Calculated properties

compound  space group  system  theory  remark  result
TaNiAl2  No. 139  -  LDA  -  average DOS within approximately ±0.2 eV of the Fermi level 0.830 states/eV per atom; average Fermi velocity 2.658 10⁵ m/s
Ni3Bi4  C2/m  +3% biaxial strain in the (001) plane  LDA  -  average DOS within approximately ±0.2 eV of the Fermi level 0.551 states/eV per atom
TaAs  No. 186  -  PBEsol  -  average DOS within approximately ±0.2 eV of the Fermi level 1.143 states/eV per atom; average Fermi velocity 3.983 10⁵ m/s
LuAg2  No. 139  -  LDA  -  average DOS within approximately ±0.2 eV of the Fermi level 0.361 states/eV per atom; average Fermi velocity 6.589 10⁵ m/s
NbSSe  -  ultrathin sheet, biaxial in-plane strain ε = -0.75%  LDA  -  average DOS within approximately ±0.2 eV of the Fermi level 0.877 states/eV per atom; E_strained − E_unstrained 1.796 meV atom⁻¹; average in-plane stress σ2D (+ tensile, − compressive) -1.089 N/m
Hg2AuBi  F-43m  at 6 GPa  r2SCAN  -  average DOS within approximately ±0.2 eV of the Fermi level 0.458 states/eV per atom; average Fermi velocity 8.641 10⁵ m/s
CoPtCu2  No. 10  -  r²SCAN+rVV10  -  average DOS within approximately ±0.2 eV of the Fermi level 0.478 states/eV per atom; average Fermi velocity 4.941 10⁵ m/s; spin polarisation of the electronic states near the Fermi level -39.85 %; largest local spin magnetic moment μ_spin 2.109 μB
In3PSb2  No. 139  under uniaxial strain of +1.6% in the [100] direction  PBE  -  average DOS within approximately ±0.2 eV of the Fermi level 0.614 states/eV per atom; E_strained − E_unstrained 0.847 meV atom⁻¹; uniaxial normal stress (compression negative) 0.617 GPa
Nb4AsP3  Cm  -  LDA  doubtful  average DOS within approximately ±0.2 eV of the Fermi level 0.166 states/eV per atom
WReS3Se  No. 156  -  r²SCAN+rVV10  -  average DOS within approximately ±0.2 eV of the Fermi level 0.470 states/eV per atom
Ti3IrSi4  Pm  +0.8% biaxial strain in the (001) plane  r2SCAN  -  average DOS within approximately ±0.2 eV of the Fermi level 0.478 states/eV per atom; E_strained − E_unstrained 1.380 meV atom⁻¹; half-trace of the in-plane stress tensor (compression negative) 2.087 GPa
γ′-Fe4C  -  +2.4% axial strain along [110] at fixed cross-section  AM05  -  average DOS within approximately ±0.2 eV of the Fermi level 1.056 states/eV per atom; spin polarisation of the electronic states near the Fermi level -71.13 %; largest local spin magnetic moment μ_spin 3.044 μB
SrNbSbS6  P312  +3% uniaxial strain along [0001], other dimensions held  LDA  doubtful  average DOS within approximately ±0.2 eV of the Fermi level 0.083 states/eV per atom
Ni2Ge  No. 194  fixed Ni2Si cell  LDA  doubtful: the average over energy may be far from the value at the Fermi level itself, and can even change the other way  average DOS within approximately ±0.2 eV of the Fermi level 0.531 states/eV per atom
TiVO4  I-4m2  +2.4% biaxial strain in the (001) plane  LDA  -  average DOS within approximately ±0.2 eV of the Fermi level 0.531 states/eV per atom; spin polarisation of the electronic states near the Fermi level 80.07 %; largest local spin magnetic moment μ_spin 0.578 μB; E_strained − E_unstrained 12.85 meV atom⁻¹; half-trace of the in-plane stress tensor (compression negative) 8.316 GPa
BAlAsSb  No. 160  -  LDA  -  average DOS within approximately ±0.2 eV of the Fermi level 0.190 states/eV per atom; average Fermi velocity 4.464 10⁵ m/s